First-principles data

## RbNiSbF6 in P3, trigonal
PBEsol results
elastic constant C44: 12.73 GPa
maximum site-projected spin moment: 1.652 μ_B
Poisson's ratio (Voigt–Reuss–Hill average): 0.291
longitudinal wave speed c_L in a polycrystal: 3.084 km/s
S-wave velocity of the polycrystalline material: 1.675 km/s
Debye temperature (elastic): 214.8 K

## ZnCdO2 in P4/mmm, tetragonal, +3.6% uniaxial deformation along [001]
MACE-MPA-0 (machine-learned potential) results
lowest zone-center optical phonon frequency (negative if imaginary): -173.6 cm-1

## Na4SrP2 in R-3m
HSE06 results
calculated lowest direct band-gap energy E_dir: 1.512 eV

## AlN in F-43m, +4.5% uniaxial strain along [001]
HSE06 results
calculated E_gap: 4.37 eV
experimental value: unstrained AlN (zincblende, F-43m): band gap = 5.34 eV